DFT results

Calculations on hexagonal NbMo2ReS8 (P-6m2, hexagonal) (-0.5% biaxial strain in the (0001) plane) with PBE+D3(BJ) yield a strain normal to the (0001) plane of 0.157 %. With rev-vdW-DF2, we obtain for trigonal Ge2SbAuTe5 (P3m1, trigonal) (+2% biaxial strain in the (0001) plane) a strain normal to the (0001) plane of -2.384 %. With PBE+D3(BJ), we obtain for hexagonal LiNbNCl (P-6m2, hexagonal) (+0.8% biaxial strain in the (0001) plane) a strain normal to the (0001) plane of -0.171 %. With PBE+D3(BJ), we obtain for trigonal Sn2S3Se (P3m1, trigonal) (-0.75% biaxial strain in the (0001) plane) a strain normal to the (0001) plane of 0.614 %.